First-principles data

We ran r2SCAN ΔSCF on r2SCAN+rVV10 geometries on a C atom (in C8H10O2Ru; bonded to 3 C and Ru; one of 2 alike) of reacted tricarbonyl(2,3-dimethylbutadiene)ruthenium (split into C8H10O2Ru (on Mo) and CO (on Mo)) on clean Mo(110) surface (surface concentration Γ = 0.89 nm⁻²) (remark: not checked against measurements; other products may be lower) and found that its initial-state part of the C 1s shift (relative to C bonded to 3 C and Ru in gaseous Ru(dmbd)(CO)3, after adding the adsorbate-free surface's work function) is 0.39 eV.
We ran r2SCAN ΔSCF on r2SCAN+rVV10 geometries on a C atom (in C6H16NSi; bonded to H, N and 2 C; one of 2 alike) of reacted SiH3(NiPr2) (split into C6H16NSi (on Cu) and H (on Cu)) on clean Cu(111) surface (surface concentration Γ = 1.14 nm⁻²) (remark: not checked against measurements; other products may be lower) and found that its initial-state part of the C 1s shift (relative to C bonded to H, N and 2 C in gaseous SiH3(NiPr2), after adding the adsorbate-free surface's work function) is 1.06 eV.
We ran r2SCAN ΔSCF on r2SCAN+rVV10 geometries on a C atom (in C9H24NO3Si, which has no bond to the surface; bonded to 2 H and 2 C) of reacted (3-aminopropyl)triethoxysilane (turned into C9H24NO3Si (with H from the slab, with no bond to the surface)) on Ru(0001), with a full layer of H in fcc hollows (coverage 0.63 per nm²) (remark: not checked against measurements; other products may be lower) and found that its initial-state part of the C 1s shift (relative to C bonded to 2 H and 2 C in gaseous APTES, after adding the adsorbate-free surface's work function) is 2.23 eV.
We ran r2SCAN ΔSCF on r2SCAN+rVV10 geometries on a C atom (in CO2; bonded to 2 O, and to O of the surface) of reacted CO2 (turned into CHO3 (with OH from the slab, on Al)) on amorphous Al2O3 surface with OH at an areal density of 7.2 nm⁻² (surface concentration Γ = 0.90 nm⁻²) (remark: not checked against measurements; one small patch, and a learned potential made the glass; the surface is metastable, as it has a lower form; other products may be lower) and found that its initial-state part of the C 1s shift (relative to C bonded to 2 O in gaseous CO2) is -0.03 eV.
When a C atom (in C9H24HfN3; bonded to 3 H and N; one of 3 alike) of the adsorbed product of the step Hf(NEtMe)4 → Hf(NEtMe)3* + NEtMe* on clean TiN(100) (surface concentration Γ = 0.86 nm⁻²) is calculated with r2SCAN ΔSCF on r2SCAN+rVV10 geometries (remark: not checked against measurements; the product may have lower forms), the initial-state part of the C 1s shift (relative to C bonded to 3 H and N in gaseous Hf(NEtMe)4, after adding the adsorbate-free surface's work function) is 0.63 eV.